First-principles data

[r²SCAN] GdSiO3 (P21/c): ρ = 4.99 g/cm³, energy above the lowest-energy combination of other phases = 188 meV atom⁻¹, atomisation energy per atom = 6.56 eV/atom